Crystal	Case	Theory	Remark	C_Q (e²qQ/h) of ¹⁷O [MHz]
amorphous mixed oxide of indium, gallium and zinc in the atomic proportions 1:3:6	O atom (bonded to 1 Ga and 3 Zn; 3.90 Å from the defect) at an O vacancy (charge +2; the missing O was bonded to 1 In and 2 Zn; nearest metals In at 2.1 Å, Zn at 2.3 Å, Zn at 3.0 Å, Ga at 3.3 Å and Zn at 3.4 Å)	HSE06 on r2SCAN geometries	such values missed their lab check; a learned potential made the glass	-3.61
amorphous mixed oxide of indium, gallium and zinc in the atomic proportions 2:1:1	O atom (bonded to 1 In and 3 Zn; 3.08 Å from the defect) at interstitial H (charge -1; as H on metal; nearest metals Ga at 1.8 Å, In at 2.1 Å, Zn at 2.6 Å, Zn at 2.7 Å and In at 3.0 Å)	HSE06 on r2SCAN geometries	such values missed their lab check; a learned potential made the glass; usually not the lowest form at this charge; the sign means little, as η is near 1	-3.57